ωB97M-V/SMD//B3LYP-D4 run on transition state in the aqueous oxidation of the Ge-H bond of Ge(SiH3)3-H (a cluster model of SiGe) by H2SO5, 3 further explicit waters, etchant at 1 mol/L, its parts already together, one-step oxidation; at this point: Ge-O forms, H-O forms, Ge-H breaks, O-O breaks and 2 H transfers (remark: probably too high, as this functional overestimates saddles with a long O-O bond) finished: Ge-H Wiberg bond order (bond to the leaving group) = 0.70, intrinsic atomic orbital charge on the central Ge = -0.09 e, intrinsic atomic orbital charge on the leaving H = 0.03 e, Ge-O Wiberg bond order (forming bond) = 0.10
ωB97M-V/SMD//B3LYP-D4 run on the transition state in the aqueous cleavage of the Ge-H bond of GeH2(SiH3)-H (a cluster model of SiGe) by F⁻ with NH4⁺, 3 further explicit waters, etchant at 1 mol/L, its parts already together, direct path with no adduct; at this point: Ge-F forms, Ge-H breaks and H transfer finished: Ge-H Wiberg bond order (bond to the leaving group) = 0.28, intrinsic atomic orbital charge on the central Ge = 0.56 e, intrinsic atomic orbital charge on the leaving H = -0.22 e, Ge-F Wiberg bond order (forming bond) = 0.38